| Compound | Case | Theory | Remark | Formation energy with Fermi level in mid gap [eV] | Most stable charge with Fermi level in mid gap [e] |
|---|---|---|---|---|---|
| α-molybdenum ditelluride | point defect H$_{i}$, using elemental reference phases for the atomic chemical potentials | rev-vdW-DF2 with HSE06 band edges | not checked against measurements | 0.28 | 1 |